Calculated properties

Crystal	Case	Method	Remark	Smallest bonded Al–O distance [Å]	Length of the longest aluminum–oxygen bond [Å]	Al–N(ads) bond length [Å]
a-Al2O3 with OH coverage of 7.2 nm⁻²	surface Al atom (bonded to 5 O, and to N of the adsorbate; 1.9 Å below the adsorbate-free surface's top heavy atom) beside intact adsorbed MeNH2, areal coverage of 0.90 per square nanometer	r2SCAN+rVV10	one small patch, and a learned potential made the glass; the surface is metastable, as it has a lower form	1.83	2.11	2.03